DFT results

a-SiO₂ with a surface OH coverage of 4.1 per nm², reaction O-[C4H12NSi]* + Ru(acac)3 → O-Ru(acac)2* + [C4H12NSi]acac (Ru(acac)3 = tris(acetylacetonato)ruthenium) at a full inhibitor layer of bis(dimethylamino)dimethylsilane (bound by SiMe2(NMe2)2 + H* → SiC4H12N* + C2H7N; 2.1 per nm²), A = 1.45 nm², P = 10 Pa by transition-state theory on rev-vdW-DF2//r2SCAN+rVV10 (remark: not checked against measurements; a higher saddle may lie on the way; crowded by its periodic images; one patch of a glass that a learned potential made; the slab has a lower form; with estimated vibrations) → log10 of the rate constant of the reaction from the adsorbed state in s⁻¹ (250 °C) -27.5
a-Al₂O₃ with a surface OH coverage of 7.2 per nm², reaction O-H* + Mo(MeCp)(CO)2(NO) → O-Mo(CO)2(NO)* + MeCpH (Mo(MeCp)(CO)2(NO) = dicarbonyl(methylcyclopentadienyl)(nitrosyl)molybdenum) at a full inhibitor layer of acetic acid (bound by AcOH + OH* → C2H3O2* + H2O; 5.4 per nm²), A = 1.11 nm², P = 10 Pa by transition-state theory on HSE06-D3(BJ)//r2SCAN+rVV10 (remark: not checked against measurements; one patch of a glass that a learned potential made; the reference layer relaxed to a lower form; the slab has a lower form; with estimated vibrations) → log10 of the rate constant of the reaction from the adsorbed state in s⁻¹ (250 °C) -18.8
amorphous HfO2 with 6.7 OH per nm², reaction O-[C3H9Si]* + HfCp2Cl2 → O-Hf(C5H5)2Cl* + [C3H9Si]Cl (HfCp2Cl2 = dichlorobis(cyclopentadienyl)hafnium) at a full inhibitor layer of (dimethylamino)trimethylsilane (bound by SiMe3(NMe2) + H* → SiC3H9* + C2H7N; 2.5 per nm²), 1.19 nm² cell, gas at 10 Pa by transition-state theory on HSE06-D3(BJ)//r2SCAN+rVV10 (remark: not checked against measurements; a higher saddle may lie on the way; an unconfirmed saddle; one patch of a glass that a learned potential made; with estimated vibrations) → log10 of the rate constant of the reaction from the adsorbed state in s⁻¹ (250 °C) -19.8
bare (110) face of molybdenum, reaction Ru(tmm)(CO)3 → C7H5O3Ru* + H* (by C-H scission; Ru(tmm)(CO)3 = tricarbonyl(trimethylenemethane)ruthenium) at a full inhibitor layer of aniline (bound by aniline → C6H6N* + ½ H2; 2.6 per nm²), A = 1.54 nm², P = 10 Pa by transition-state theory on rev-vdW-DF2//r2SCAN+rVV10 (remark: not checked against measurements; the inhibitors move aside, over an unknown barrier; with estimated vibrations) → log10 of the rate constant of the reaction from the adsorbed state in s⁻¹ (250 °C) -11.5
amorphous Si₃N₄ surface with 4.3 NH₂ nm⁻² and 4.3 NH nm⁻², reaction Mo(CO)6 → Mo(CO)5* + CO at a full inhibitor layer of butanoic acid (bound by nPrCOOH + NH2* → C4H7O2* + NH3; 4.3 per nm²), less one molecule per cell,, A = 1.16 nm², P = 10 Pa by transition-state theory on ωB97M-V//r2SCAN+rVV10 (remark: not checked against measurements; an unconfirmed saddle; its edge-sharing tetrahedra may be unusually reactive; one patch of a glass that a learned potential made; the slab has a lower form; with estimated vibrations) → log10 of the rate constant of the reaction from the adsorbed state in s⁻¹ (250 °C) -3.6
H-terminated Si₀.₅Ge₀.₅(100)-(2×1) (one H per dimer atom), reaction Ge-H* + aniline → Ge-NHPh* + H2, A = 1.22 nm², P = 10 Pa by transition-state theory on optB88-vdW//r2SCAN+rVV10 (remark: r2SCAN+rVV10 missed its lab check on sticking probabilities; from a constrained structure, not a true saddle; one random arrangement of the alloy; with estimated vibrations) → log10 of the rate constant of the reaction from the adsorbed state in s⁻¹ (250 °C) -6.7
hydroxylated m-ZrO₂(1̄11) with 4.5 bridging OH/nm², reaction O-H* + Ru(tmm)(CO)3 → O-Ru(CO)3(tmm·H)* (Ru(tmm)(CO)3 = tricarbonyl(trimethylenemethane)ruthenium) at a full inhibitor layer of butylphosphonic acid (bound by BuPO3H2 + OH* → PC4H10O3* + H2O; 4.5 per nm²), less one molecule per cell,, A = 1.33 nm², P = 10 Pa by transition-state theory on HSE06-D3(BJ)//r2SCAN+rVV10 (remark: not checked against measurements; a higher saddle may lie on the way; from a constrained structure, not a true saddle; the reference layer relaxed to a lower form; the true top may be higher; with estimated vibrations) → log10 of the rate constant of the reaction from the adsorbed state in s⁻¹ (250 °C) -18.7
Si(100)-(2×1), with one Cl on each dimer atom, reaction Cl* + MoO2Cl2 → MoO2Cl3* (bound by one of its O in the place of that Cl), 1.18 nm² cell, gas at 10 Pa by transition-state theory on rev-vdW-DF2//r2SCAN+rVV10 (remark: this method missed its lab check on sticking probabilities; with estimated vibrations) → log10 of the rate constant of the reaction from the adsorbed state in s⁻¹ (250 °C) 6.1
a-WO₃ with 4.1 OH/nm² (W native oxide model), reaction [C2H3O2]* + Hf(NMe2)4 → NMe2* + [C2H3O2]Hf(NMe2)3 (Hf(NMe2)4 = tetrakis(dimethylamido)hafnium) at a full inhibitor layer of acetic acid (bound by AcOH + OH* → C2H3O2* + H2O; 3.4 per nm²), A = 1.46 nm², P = 10 Pa by transition-state theory on optB88-vdW//r2SCAN+rVV10 (remark: not checked against measurements; from a constrained structure, not a true saddle; may be too low, as electrons probably enter the slab's coarsely sampled conduction band; one patch of a glass that a learned potential made; with estimated vibrations) → log10 of the rate constant of the reaction from the adsorbed state in s⁻¹ (250 °C) -6.2
bare (0001) face of ruthenium, reaction MoO2Cl2 → MoOCl2* + O* at a full inhibitor layer of acetylacetone (enol) (bound by Hacac → C5H7O2* + ½ H2; 2.5 per nm²), A = 1.57 nm², P = 10 Pa by transition-state theory on optB88-vdW//r2SCAN+rVV10 (remark: not checked against measurements; the inhibitors move aside, over an unknown barrier; with estimated vibrations) → log10 of the rate constant of the reaction from the adsorbed state in s⁻¹ (400 °C) 9.4
a-TiO₂ with a surface OH coverage of 4.1 per nm², reaction O-H* + Ru(EtCp)2 → O-Ru(EtCp)* + EtCpH (Ru(EtCp)2 = bis(ethylcyclopentadienyl)ruthenium) at a full inhibitor layer of 3-hexyne (bound by hexyne + H* → C6H11*; 2.7 per nm²), A = 1.46 nm², P = 10 Pa by transition-state theory on HSE06-D3(BJ)//r2SCAN+rVV10 (remark: not checked against measurements; an unconfirmed saddle; one patch of a glass that a learned potential made; with estimated vibrations) → log10 of the rate constant of the reaction from the adsorbed state in s⁻¹ (250 °C) -21.8
a-Si₂N₂O with NH₂, OH and NH surface densities of 1.7, 3.4 and 3.4 nm⁻², reaction O-[C3H9Si]* + HfCl4 → O-HfCl3* + [C3H9Si]Cl at a full inhibitor layer of (dimethylamino)trimethylsilane (bound by SiMe3(NMe2) + H* → SiC3H9* + C2H7N; 2.5 per nm²), less one molecule per cell,, A = 1.18 nm², P = 10 Pa by transition-state theory on ωB97M-V//r2SCAN+rVV10 (remark: not checked against measurements; its edge-sharing tetrahedra may be unusually reactive; one patch of a glass that a learned potential made; the slab has a lower form; with estimated vibrations) → log10 of the rate constant of the reaction from the adsorbed state in s⁻¹ (250 °C) -2.4
bare (0001) face of cobalt, reaction Ru(EtCp)(NC4H4) → Ru(EtCp)* + NC4H4* (Ru(EtCp)(NC4H4) = (ethylcyclopentadienyl)(pyrrolyl)ruthenium), A = 0.84 nm², P = 10 Pa by transition-state theory on rev-vdW-DF2//r2SCAN+rVV10 (remark: this method missed its lab check on sticking probabilities; crowded by its periodic images; from a constrained structure, not a true saddle; the adsorbed molecule has a nearly broken bond; with estimated vibrations) → log10 of the rate constant of the reaction from the adsorbed state in s⁻¹ (250 °C) 4.2
bare (110) face of tungsten, reaction Zr(NMe2)4 → Zr(NMe2)3* + NMe2* (Zr(NMe2)4 = tetrakis(dimethylamido)zirconium) at a full inhibitor layer of (dimethylamino)trimethylsilane (bound by SiMe3(NMe2) → SiC5H14N* + ½ H2; 2.0 per nm²), A = 1.48 nm², P = 10 Pa by transition-state theory on rev-vdW-DF2//r2SCAN+rVV10 (remark: not checked against measurements; other bonds change too; the inhibitors move aside, over an unknown barrier; with estimated vibrations) → log10 of the rate constant of the reaction from the adsorbed state in s⁻¹ (250 °C) -5.7
a-Ta₂O₅ with a surface OH coverage of 4.7 per nm², reaction Ru(tmm)(CO)3 → Ru(tmm)(CO)2* + CO (Ru(tmm)(CO)3 = tricarbonyl(trimethylenemethane)ruthenium) at a full inhibitor layer of acetic acid (bound by AcOH + OH* → C2H3O2* + H2O; 3.9 per nm²), less one molecule per cell,, A = 1.27 nm², P = 10 Pa by transition-state theory on HSE06-D3(BJ)//r2SCAN+rVV10 (remark: not checked against measurements; from a constrained structure, not a true saddle; one patch of a glass that a learned potential made; the slab has a lower form; with estimated vibrations) → log10 of the rate constant of the reaction from the adsorbed state in s⁻¹ (250 °C) -6.5
bare (110) face of copper, reaction [C4H9S]* + Hf(NMe2)4 → NMe2* + [C4H9S]Hf(NMe2)3 (Hf(NMe2)4 = tetrakis(dimethylamido)hafnium) at a full inhibitor layer of butanethiol (bound by BuSH → C4H9S* + ½ H2; 5.6 per nm²), less one molecule per cell,, A = 1.08 nm², P = 10 Pa by transition-state theory on optB88-vdW//r2SCAN+rVV10 (remark: not checked against measurements; a higher saddle may lie on the way; a surface atom is drawn up, over an unknown barrier; an inhibitor lifts off the surface, over an unknown barrier; from a constrained structure, not a true saddle; the true top may be higher; with estimated vibrations) → log10 of the rate constant of the reaction from the adsorbed state in s⁻¹ (250 °C) -11.3
bare TiN(100), reaction [C4H7O]* + MoF6 → F* + [C4H7O]MoF5* at a full inhibitor layer of butanal (bound by butanal → C4H7O* + ½ H2; 5.6 per nm²), 1.78 nm² cell, gas at 10 Pa by transition-state theory on optB88-vdW//r2SCAN+rVV10 (remark: not checked against measurements; from a constrained structure, not a true saddle; the adsorbed precursor is ionized, so this holds only at about one per cell; the top may be a constrained point on the way into the layer; with estimated vibrations) → log10 of the rate constant of the reaction from the adsorbed state in s⁻¹ (400 °C) 2.5